Simulation summary

crystal & space group & system & functional & remark & result \\
\hline
gas-phase abstraction Al(CH3CH(CH3)O)(CH3)2 + CH3 → Al(CH3CH(CH3)O)(CH2)(CH3) + CH4 & - & - & transition-state theory with Eckart tunneling on PW6B95-D3(BJ)//ωB97X-D3(BJ) & - & log10 k_HPL at 100 °C (k in cm³/molecule/s) -18.2; log10 k_HPL at 200 °C (k in cm³/molecule/s) -17.4; log10 k_HPL at 300 °C (k in cm³/molecule/s) -16.7; log10 k_HPL at 400 °C (k in cm³/molecule/s) -16.3 \\
the gas-phase reaction BMe2(O2CH) → BHMe2 + CO2 & - & - & transition-state theory on ωB97M-V//PBE0-D3(BJ) & not checked against measurements & lg(k∞/s⁻¹) at T = 200 °C -2.2; lg(k∞/s⁻¹) at T = 300 °C 0.6; lg(k∞/s⁻¹) at T = 400 °C 2.6 \\
layered hexagonal (held flat) GaN with Zn on 6.25% of the cation sites and Mo on 2.08% of the cation sites & - & stress-free, one quasi-random Ga44Zn3MoN48 cell & r²SCAN+rVV10 & - & cell volume normalized per cation site 22.35 Å³; c/a ratio 1.427 \\
Ti(NH2)Br3 on N/Ti-terminated TiN(100) & - & - & optB88-vdW//rev-vdW-DF2 & the same calculation in rev-vdW-DF2 missed its lab check & formation energy ΔE_f with respect to solid titanium and gaseous HBr, NH3 and H2 -8.46 eV \\
polycrystalline RhAl conductor line in the CsCl structure with a 1 nm nonconducting liner & - & trench twice as deep as wide, 295 K, diffuse walls, grains as long as the conductor is wide & r²SCAN + a Boltzmann-Landauer line model & not checked against measurements; some of the line model's inputs missed their lab checks; the comparison may favor copper; the grain boundaries' resistance may not be converged & ratio of its resistance to that of a Cu line with a 1 nm liner at 10 nm trench width 7.53; ratio of its resistance to that of a Cu line with a 1 nm liner at 20 nm trench width 6.66; ratio of its resistance to that of a Cu line with a 1 nm liner at 50 nm trench width 5.33 \\
rutile SnO2 & P42/mnm & missing Sn atom, charge -2, spin 1, about Ci symmetry, nucleus: Sn with 6 O at 1.97 to 2.11 Å, 3.41 Å from the atom with the most spin, mean of 2 alike & DD-PBE0 on HSE06 geometries & this charge is never the stable one; the isotropic part lacks core polarization & ¹¹⁹Sn isotropic hyperfine parameter 7.96 MHz; anisotropic ¹¹⁹Sn hyperfine coupling constant b (A∥ = a + 2b) -0.58 MHz \\
the gas-phase ligand exchange Ir(acac)(CO)2 + BH3 → IrH(CO)2 + BH2OC(CH3)(CHC(CH3)(O)) & - & acac: acetylacetonate & ωB97M-V//ωB97X-D3(BJ) & not checked against measurements & ΔH_TS (298 K, singlet, step 1 of 2, vs. separated reactants) -23.5 kJ/mol \\
methylated amorphous SiO2 as a model for SiOCH, with 2.8 Si–CH3 nm⁻² and 1.4 OH nm⁻² & - & reaction OH* + pyrrole → NC4H4* + H2O, 1.45 nm² cell, gas at 10 Pa & transition-state theory on HSE06-D3(BJ)//r²SCAN+rVV10 & r2SCAN+rVV10 missed its lab check on sticking probabilities; one patch of a glass that a learned potential made; the slab may have a lower form & log10 of the net turnover frequency in s⁻¹ at 150 °C, neglecting competing reactions -15.7; log10 of the net turnover frequency in s⁻¹ at 250 °C, neglecting competing reactions -12.7; log10 of the net turnover frequency in s⁻¹ at 350 °C, neglecting competing reactions -10.7; log10 of the net turnover frequency in s⁻¹ at 450 °C, neglecting competing reactions -9.2 \\
the aqueous cleavage of the Si-N bond of Si(OSiH3)(NH2)2-NHSiH3 (a cluster model of silicon oxynitride) by water (helped by H3PO4) & - & 3 further explicit waters, etchant at 1 mol/L, associative path & LC-ωPBE-D3(BJ)/SMD//B3LYP-D4 & this method missed its lab check & relative Gibbs energy of intermediate 4 (adduct, 25 °C, separated reactants taken as zero) -55.7 kJ/mol; Gibbs energy change from the separated reactants to the fifth transition state (Si–O bond rupture) at 25 °C -25.8 kJ/mol; ΔG for forming the fifth intermediate, an adduct, from the separate reactants at 25 °C -51.8 kJ/mol; Gibbs energy of the sixth transition state relative to the separated reactants (2 H transfers, 25 °C) -13.8 kJ/mol; free energy of the sixth intermediate, an adduct, with respect to the isolated reactants at 25 °C -19.2 kJ/mol; Gibbs energy of the seventh transition state relative to the separated reactants (H transfer, 25 °C) -17.7 kJ/mol \\
Ag_5 on clean TiC(100) & - & unreacted with the surface & DFT (PBEsol) & the same calculation in r2SCAN+rVV10 missed its lab check & energy of the heaped or upright form less the flat-lying form -0.19 eV \\
a-InZnO (In:Zn = 2:1) & - & O atom (neighbours In at 2.14 Å (which has 4 O), In at 2.16 Å (5 O), In at 2.24 Å (5 O), In at 2.43 Å (6 O); 3.0 Å from the defect) at an O vacancy (charge +1; the missing O was bonded to 3 In; nearest metals In at 1.8 Å, In at 2.3 Å, In at 3.4 Å, In at 3.6 Å and In at 3.7 Å) & HSE06 on r²SCAN geometries & not checked against measurements; a learned potential made the glass; it may ionize in a larger cell; this form is never the stable one in HSE06 & isotropic hyperfine interaction constant of the ¹⁷O nucleus -65.1 MHz; ¹⁷O hyperfine coupling A_xx (smallest-magnitude principal value) -52.6 MHz; intermediate-magnitude ¹⁷O A-tensor principal component -53.0 MHz; principal value of A(¹⁷O) with the largest magnitude -89.5 MHz \\
SiO2/Si0.75Ge0.25(001) strained to Si & - & Si dangling bond (backed by two Si and one Ge, a model of the Pb1 centre) near the interface, 1.0 Å into the Si0.75Ge0.25 from interface 1, total charge +1, reaction: Si-H → bare Si + H in a nearby bond & hybrid DFT (HSE06) & one path at one site in one model; this method missed its lab check & energy of the transition state relative to the neutral passivated site alone and a hole at the valence edge of Si0.75Ge0.25 2.51 eV; energy of the final state relative to the neutral passivated site alone and a hole at the valence edge of Si0.75Ge0.25 1.93 eV \\
complex formation in water (C5H7O2⁻ + [Co(H2O)6]³⁺ ⇌ [Co(C5H7O2)(H2O)4]²⁺ + 2 H2O) & - & ligand, in any protonation state: acetylacetonate & PBE0-D3(BJ)/SMD//B3LYP-D4 with 12 explicit outer waters & the same calculation in ωB97M-V/SMD missed its lab check; the method's mean absolute error on like measurements is 2.2 log units; a ligand is largely a radical, so the oxidation state is only formal & base-10 logarithm of the binding constant K at 25 °C 19.3 \\
isolated system of one neutral iodine atom and one neutral hafnium atom & - & lowest electronic state found, relative to the separate atoms & scalar-relativistic ωB97M-V & not checked against measurements & interatomic potential at 0.9 Å 462.7 eV; interatomic potential at 1 Å 298.5 eV \\
gas-phase dissociative electron attachment e⁻ + Sn(hmds) → Sn⁻ + hmds & - & hmds: bis(trimethylsilyl)amido & PBE0-D3(BJ)//ωB97X-D3(BJ) & not checked against measurements & thermochemical threshold at 0 K 1.93 eV \\
SiHBr3 on tetragonal WSi2(112) with Si termination & - & - & rev-vdW-DF2 & this method missed its lab check on binding energies & harmonic-oscillator adsorption free energy at 10 Pa, 200 °C 0.78 eV; harmonic-oscillator adsorption free energy at 10 Pa, 300 °C 1.04 eV; harmonic-oscillator adsorption free energy at 10 Pa, 400 °C 1.29 eV \\